Crystal  Symmetry  Functional  Remark  Formation enthalpy [eV/atom]
Bi2FeAlO6  R3  PBE  doubtful: it includes the strain energy of another functional's geometry  -1.61
ZnPbPSb  Pmm2  PBE  -  0.05
Pb2LaNbO6  Pmm2  LDA  -  -2.49
AlNbC<sub>2</sub>  P6<sub>3</sub>mc  PBEsol  -  0.08